Calculated properties

According to r2SCAN, Na2FeO4 (Cmcm) has an average volume per atom of 13 Å³/atom. According to r2SCANh, orthorhombic argentic fluoride (Cmce) has a ΔEf of -1.3 eV atom⁻¹. In the lab, AgF2 (Pbca) shows a formation enthalpy of -360 kJ/mol (298 K). According to r2SCAN+rVV10, monoclinic Th2(CN2)N2 (C2/m) has an average volume per atom of 19 Å³/atom. According to r2SCAN+rVV10, rhombohedral rubidium tin tribromide (R3c) has an average volume per atom of 37 Å³/atom. At the r2SCAN level, alpha-trizinc bis(orthophosphate) shows a total magnetic moment per atom of 0.0 μB/atom. At the r2SCAN+rVV10 level, rhombohedral Ba2AsBr (R-3m) shows a total magnetic moment per atom of 0.0 μB/atom. At the r2SCAN level, tetragonal MnFe2Au (P4/nmm) shows a total magnetic moment per atom of 0.0 μB/atom. At the r2SCAN+rVV10 level, rhombohedral Mn3Cr3Se8 (R-3m) shows a density ρ of 5.24 g/cc, an energy above the lowest-energy combination of other phases of 14 meV atom⁻¹, a cohesive energy Ec of 3.95 eV atom⁻¹ and a DOS at the Fermi level of 0.18 per eV per atom. At the r2SCAN level, gamma-iron(III) oxide-hydroxide (Cmc21) shows a density ρ of 3.99 g/cc, an energy above the lowest-energy combination of other phases of 33 meV atom⁻¹ and a cohesive energy Ec of 4.58 eV atom⁻¹. Experiment gives it a density of 3.96 g/cm³ (lepidocrocite, γ, calculated from X-ray cell). At the PBE level, hexagonal Ni3Pt (P63/mmc) shows a total magnetic moment per atom of 0.6 μB/atom. In experiments on Ni0.75Pt0.25 (alloy), the saturation moment per atom is 0.44 μB. At the r2SCAN level, orthorhombic Ca5MgSn3 (Imm2) shows a density ρ of 3.14 g/cc, an energy above the lowest-energy combination of other phases of 63 meV atom⁻¹ and a cohesive energy Ec of 3.10 eV atom⁻¹. According to r2SCAN+rVV10, MgPuO2(OH)4·2H2O (C2/m) (remark: the magnetic order is undecided) has a maximum magnetic moment on an individual atom of 1.67 μB, a saturation magnetization of 0.14 T and an energy gain of the FM state over the most stable alternative spin configuration of 0.0 meV per magnetic atom. At the r2SCAN+U fit to orders, Monte Carlo level, cubic TlNiCl3 (Pm-3m) (transition: Néel) shows a Néel temperature from energy mapping of 337 K. When TlNiCl3 (P63/mmc) is measured, the Néel temperature is 13 K (magnetic susceptibility). According to r2SCAN+rVV10, monoclinic TlCr3O8 (C2/m) has a bulk elastic modulus of 39 GPa. According to r2SCAN, alpha-PbO2-type germanium oxide has an elastic shear modulus of 148 GPa and a tensile modulus of 375 GPa. When GeO2 (amorphous) is measured, the shear modulus is 18 GPa. When GeO2 (amorphous, glass) is measured, the Young's modulus is 43.3 GPa. At the HSEsol level, germanium disulphide-II shows a total magnetic moment per atom of 0.0 μB/atom. At the r2SCAN level, KCrO2 (I-42d) shows a ΔEf of -1.9 eV atom⁻¹. According to PBE force theorem, mean field, TaCo3Ir (Cmmm) (transition: Curie) has a mean-field Curie temperature from the magnetic force theorem of 939 K. At the r2SCAN+rVV10 level, nickeline (NiAs) (P63/mmc) shows a density ρ of 7.95 g/cc, an energy above the lowest-energy combination of other phases of 6 meV atom⁻¹, a cohesive energy Ec of 4.30 eV atom⁻¹ and a DOS at the Fermi level of 0.46 per eV per atom. When it is measured, the density is 7.5 g/cm³ (nickeline, specific gravity of mineral). At the r2SCAN+rVV10 level, KPdF4 (C2/c) shows a total magnetic moment per atom of 0.0 μB/atom. At the r2SCAN+U level, monoclinic LiCo2F7 (C2/c) shows a maximum magnetic moment on an individual atom of 3.09 μB, a saturation magnetization of 0.00 T and an energy gain of the FM state over the most stable alternative spin configuration of -80 meV per magnetic atom. At the r2SCAN+rVV10 level, triclinic Sn2C8(P2O7) (P1) shows a density ρ of 3.06 g/cc, an energy above the lowest-energy combination of other phases of 39 meV atom⁻¹, a cohesive energy Ec of 6.21 eV atom⁻¹ and a DOS at the Fermi level of 0.01 per eV per atom. At the r2SCAN level, trigonal CuZn2GaO4 (P-3m1) shows a density ρ of 5.95 g/cc and a cohesive energy Ec of 4.17 eV atom⁻¹. At the r2SCAN level, tetragonal Ba2Fe2OTe2F2 (I4/mmm) shows a calculated Eg (direct) of 0.88 eV. At the r2SCAN level, tetragonal HgMn(SCN)4 (I-4) shows an average volume per atom of 20 Å³/atom. At the r2SCAN+rVV10 level, orthorhombic RbCoO2 (Cmcm) shows a density ρ of 3.87 g/cc and a cohesive energy Ec of 4.33 eV atom⁻¹. In the lab, RbCoO2 (orthorhombic, Pbca) shows a density of 4.46 g/cm³ (powder, directly measured, not X-ray density). At the HSE06 level, orthorhombic HfClF3 (Fmmm) shows a calculated Eg (direct) of 4.67 eV. At the r2SCAN+U level, tetragonal Na3W2O7 (I4/mmm) shows a maximum magnetic moment on an individual atom of 0.11 μB, a saturation magnetization of 0.03 T, a magnitude of the spin polarization at the Fermi level of 45 % and an energy gain of the FM state over the most stable alternative spin configuration of 11 meV per magnetic atom. At the the RPA on the volume (on PBEsol's orbitals) level, anti-Ruddlesden–Popper Ba4As2O (I4/mmm) shows a RPA equilibrium volume of 32.69 Å³/atom. At the r2SCAN+rVV10 level, Tl2PbO2 (Pnma) shows a density ρ of 9.42 g/cc, an energy above the lowest-energy combination of other phases of 39 meV atom⁻¹ and a cohesive energy Ec of 3.58 eV atom⁻¹. At the HSE06 level, orthorhombic Cs2AgTaS4 (Fddd) shows a calculated band gap of 3.5 eV. At the r2SCAN+rVV10 level, Cs4TlSbCl12 (P4/mmm) shows an average volume per atom of 30 Å³/atom.